First-principles data

| Compound | Space group | Method | Result |
|---|---|---|---|
| orthorhombic Sc<sub>3</sub>CoAs<sub>2</sub> | Pnma | DFT-r2SCAN | 3d-projected local density of states at the Fermi level per eV per scandium atom 0.43; 3d-projected local density of states at the Fermi level per eV per cobalt atom 0.33; 4s-projected local density of states at the Fermi level per eV per arsenic atom 0.003; 4p-projected local density of states at the Fermi level per eV per arsenic atom 0.048 |
| LaMn7O12 | C2/m | r2SCAN+U | 5d-projected local density of states at the Fermi level per eV per lanthanum atom 0.013; 4f-projected local density of states at the Fermi level per eV per lanthanum atom 0.003; 3d-projected local density of states at the Fermi level per eV per manganese atom 0.20; 2p-projected local density of states at the Fermi level per eV per oxygen atom 0.094 |
| orthorhombic Zr<sub>6</sub>PtZn<sub>5</sub> | Immm | DFT-r2SCAN | 4d-projected local density of states at the Fermi level per eV per zirconium atom 0.95; 5d-projected local density of states at the Fermi level per eV per platinum atom 0.93; 3d-projected local density of states at the Fermi level per eV per zinc atom 0.010 |
| orthorhombic W<sub>3</sub>O<sub>7</sub>F | Cmmm | r2SCAN+U | 5d-projected local density of states at the Fermi level per eV per tungsten atom 0.26; 2p-projected local density of states at the Fermi level per eV per oxygen atom 0.051; 2p-projected local density of states at the Fermi level per eV per fluorine atom 0.007 |
| monoclinic La<sub>6</sub>Ru<sub>2</sub>Ir | C2/m | DFT-r2SCAN | 5d-projected local density of states at the Fermi level per eV per lanthanum atom 0.78; 4f-projected local density of states at the Fermi level per eV per lanthanum atom 0.074; 4d-projected local density of states at the Fermi level per eV per ruthenium atom 0.40; 5d-projected local density of states at the Fermi level per eV per iridium atom 0.19 |
| tetragonal Ti<sub>5</sub>VMn<sub>4</sub> | P4/mmm | DFT-r2SCAN | 3d-projected local density of states at the Fermi level per eV per titanium atom 0.85; 3d-projected local density of states at the Fermi level per eV per vanadium atom 0.80; 3d-projected local density of states at the Fermi level per eV per manganese atom 0.94 |
| Y2AgGa | Amm2 | DFT-r2SCAN | 4d-projected local density of states at the Fermi level per eV per yttrium atom 0.87; 4d-projected local density of states at the Fermi level per eV per silver atom 0.058; 4s-projected local density of states at the Fermi level per eV per gallium atom 0.011; 4p-projected local density of states at the Fermi level per eV per gallium atom 0.46 |
| tetragonal Dy<sub>5</sub>Ni<sub>2</sub>Sb | I4/mcm | DFT-r2SCAN | 5d-projected local density of states at the Fermi level per eV per dysprosium atom 0.84; 3d-projected local density of states at the Fermi level per eV per nickel atom 0.35; 5s-projected local density of states at the Fermi level per eV per antimony atom 0.025; 5p-projected local density of states at the Fermi level per eV per antimony atom 0.13 |
| AgBi2Se4 | C2/m | r2SCAN+rVV10 | 4d-projected local density of states at the Fermi level per eV per silver atom 0.57; 6s-projected local density of states at the Fermi level per eV per bismuth atom 0.13; 6p-projected local density of states at the Fermi level per eV per bismuth atom 0.10; 4p-projected local density of states at the Fermi level per eV per selenium atom 0.88 |
| rhombohedral La<sub>2</sub>Mg<sub>15</sub>In<sub>2</sub> | R-3m | DFT-r2SCAN | 5d-projected local density of states at the Fermi level per eV per lanthanum atom 0.80; 4f-projected local density of states at the Fermi level per eV per lanthanum atom 0.11; 5s-projected local density of states at the Fermi level per eV per indium atom 0.038; 5p-projected local density of states at the Fermi level per eV per indium atom 0.29 |
| tetragonal Cu<sub>15</sub>Ga | P4/mmm | DFT-r2SCAN | 3d-projected local density of states at the Fermi level per eV per copper atom 0.11; 4s-projected local density of states at the Fermi level per eV per gallium atom 0.11; 4p-projected local density of states at the Fermi level per eV per gallium atom 0.50 |
| orthorhombic Zr<sub>2</sub>AlSi<sub>3</sub> | Amm2 | DFT-r2SCAN | 4d-projected local density of states at the Fermi level per eV per zirconium atom 0.51; 3p-projected local density of states at the Fermi level per eV per aluminum atom 0.12; 3p-projected local density of states at the Fermi level per eV per silicon atom 0.094 |
| Tl2Cr3Te6 | C2/m | r2SCAN+rVV10 | 6s-projected local density of states at the Fermi level per eV per thallium atom 0.096; 6p-projected local density of states at the Fermi level per eV per thallium atom 0.036; 3d-projected local density of states at the Fermi level per eV per chromium atom 0.13; 5s-projected local density of states at the Fermi level per eV per tellurium atom 0.005; 5p-projected local density of states at the Fermi level per eV per tellurium atom 0.38 |
| tetragonal La<sub>2</sub>YGa<sub>2</sub> | P4/mbm | DFT-r2SCAN | 5d-projected local density of states at the Fermi level per eV per lanthanum atom 1.06; 4f-projected local density of states at the Fermi level per eV per lanthanum atom 0.093; 4d-projected local density of states at the Fermi level per eV per yttrium atom 0.76; 4s-projected local density of states at the Fermi level per eV per gallium atom 0.016; 4p-projected local density of states at the Fermi level per eV per gallium atom 0.78 |
| rhombohedral Ce<sub>5</sub>Th<sub>3</sub>N<sub>8</sub> | R-3m | DFT-r2SCAN | 5d-projected local density of states at the Fermi level per eV per cerium atom 0.44; 4f-projected local density of states at the Fermi level per eV per cerium atom 1.55; 6d-projected local density of states at the Fermi level per eV per thorium atom 0.33; 5f-projected local density of states at the Fermi level per eV per thorium atom 0.20; 2p-projected local density of states at the Fermi level per eV per nitrogen atom 0.040 |
| orthorhombic HoCoGa | Pnma | DFT-r2SCAN | 5d-projected local density of states at the Fermi level per eV per holmium atom 0.61; 3d-projected local density of states at the Fermi level per eV per cobalt atom 0.71; 4s-projected local density of states at the Fermi level per eV per gallium atom 0.026; 4p-projected local density of states at the Fermi level per eV per gallium atom 0.37 |
| orthorhombic dititanium monoxide | Pnnm | DFT-r2SCAN | 3d-projected local density of states at the Fermi level per eV per titanium atom 0.51; 2p-projected local density of states at the Fermi level per eV per oxygen atom 0.028 |
| Fe6CoSi | P4/mmm | DFT-r2SCAN | 3d-projected local density of states at the Fermi level per eV per iron atom 0.53; 3d-projected local density of states at the Fermi level per eV per cobalt atom 0.16; 3p-projected local density of states at the Fermi level per eV per silicon atom 0.23 |
| orthorhombic Zr<sub>2</sub>Ru<sub>5</sub>B<sub>4</sub> | Pbam | DFT-r2SCAN | 4d-projected local density of states at the Fermi level per eV per zirconium atom 0.39; 4d-projected local density of states at the Fermi level per eV per ruthenium atom 0.47; 2p-projected local density of states at the Fermi level per eV per boron atom 0.15 |
| orthorhombic CaCe<sub>2</sub>RhPt<sub>2</sub>Pb<sub>3</sub> | Amm2 | DFT-r2SCAN | 3d-projected local density of states at the Fermi level per eV per calcium atom 0.24; 5d-projected local density of states at the Fermi level per eV per cerium atom 0.51; 4f-projected local density of states at the Fermi level per eV per cerium atom 2.09; 4d-projected local density of states at the Fermi level per eV per rhodium atom 0.27; 5d-projected local density of states at the Fermi level per eV per platinum atom 0.10; 6s-projected local density of states at the Fermi level per eV per lead atom 0.014 |
| Sr2MgAg4Zn3 | P-4m2 | DFT-r2SCAN | 4d-projected local density of states at the Fermi level per eV per strontium atom 0.71; 4d-projected local density of states at the Fermi level per eV per silver atom 0.033; 3d-projected local density of states at the Fermi level per eV per zinc atom 0.005 |
| tetragonal BaRhAsF | P4/nmm | DFT-r2SCAN | 5d-projected local density of states at the Fermi level per eV per barium atom 0.18; 4d-projected local density of states at the Fermi level per eV per rhodium atom 0.62; 4s-projected local density of states at the Fermi level per eV per arsenic atom 0.008; 4p-projected local density of states at the Fermi level per eV per arsenic atom 0.37; 2p-projected local density of states at the Fermi level per eV per fluorine atom 0.009 |
| hexagonal ScCuSi | P6<sub>3</sub>mc | DFT-r2SCAN | 3d-projected local density of states at the Fermi level per eV per scandium atom 0.23; 3d-projected local density of states at the Fermi level per eV per copper atom 0.046; 3p-projected local density of states at the Fermi level per eV per silicon atom 0.054 |
| Ag2Ru2O7 | Fd-3m | DFT-r2SCAN | 4d-projected local density of states at the Fermi level per eV per silver atom 0.32; 4d-projected local density of states at the Fermi level per eV per ruthenium atom 0.43; 2p-projected local density of states at the Fermi level per eV per oxygen atom 0.23 |
| tetragonal Mg<sub>3</sub>Au<sub>5</sub> | P4/mmm | DFT-r2SCAN | 5d-projected local density of states at the Fermi level per eV per gold atom 0.048 |
| monoclinic Co<sub>2</sub>TaTe<sub>6</sub> | C2/m | r2SCAN+rVV10 | 3d-projected local density of states at the Fermi level per eV per cobalt atom 0.26; 5d-projected local density of states at the Fermi level per eV per tantalum atom 0.14; 5s-projected local density of states at the Fermi level per eV per tellurium atom 0.004; 5p-projected local density of states at the Fermi level per eV per tellurium atom 0.20 |
| tetragonal TaPd<sub>14</sub>Cu | P4/mmm | DFT-r2SCAN | 5d-projected local density of states at the Fermi level per eV per tantalum atom 0.23; 4d-projected local density of states at the Fermi level per eV per palladium atom 0.84; 3d-projected local density of states at the Fermi level per eV per copper atom 0.14 |
| MgRhSn2 | Cmcm | DFT-r2SCAN | 4d-projected local density of states at the Fermi level per eV per rhodium atom 0.36; 5s-projected local density of states at the Fermi level per eV per tin atom 0.052; 5p-projected local density of states at the Fermi level per eV per tin atom 0.29 |
| LaY2Pd9 | P4/mmm | DFT-r2SCAN | 5d-projected local density of states at the Fermi level per eV per lanthanum atom 0.39; 4f-projected local density of states at the Fermi level per eV per lanthanum atom 0.029; 4d-projected local density of states at the Fermi level per eV per yttrium atom 0.31; 4d-projected local density of states at the Fermi level per eV per palladium atom 0.077 |
| Ti6Au2ON | Fm-3m | DFT-r2SCAN | 3d-projected local density of states at the Fermi level per eV per titanium atom 0.63; 5d-projected local density of states at the Fermi level per eV per gold atom 0.092; 2p-projected local density of states at the Fermi level per eV per oxygen atom 0.030; 2p-projected local density of states at the Fermi level per eV per nitrogen atom 0.033 |
| monoclinic Zr<sub>5</sub>Co<sub>2</sub> | C2/c | DFT-r2SCAN | 4d-projected local density of states at the Fermi level per eV per zirconium atom 0.72; 3d-projected local density of states at the Fermi level per eV per cobalt atom 0.47 |
| tetragonal CaPtAuIn<sub>2</sub> | P4/nmm | DFT-r2SCAN | 3d-projected local density of states at the Fermi level per eV per calcium atom 0.42; 5d-projected local density of states at the Fermi level per eV per platinum atom 0.28; 5d-projected local density of states at the Fermi level per eV per gold atom 0.088; 5s-projected local density of states at the Fermi level per eV per indium atom 0.062; 5p-projected local density of states at the Fermi level per eV per indium atom 0.60 |